Computed values

InGa4N4Sb (Imm2) was studied in r2SCAN meta-GGA, where its volume per atom equals 14.7 Å³ per atom. Within vdW-DF2, B4 Nb3 (C2/m) is found to have a D(E) averaged from about 0.4 eV below to about 0.4 eV above E_F of 0.310 states/eV per atom. A neutral vacancy on the titanium sublattice (VTi) (site 1 of 3) in O5 Sr1 Ti2 (C2) (48-atom cell, chemical potentials of the pure elements) was studied in HSE06 hybrid DFT, where its defect formation enthalpy ΔH_f equals 12.45 eV. Within GGA-PBEsol, the (110) surface plane of Fe2 Ir3 Zn1 (P4/mmm) (slab thickness = 3.8 Å) is found to have a calculated bandgap energy of 0.00 eV.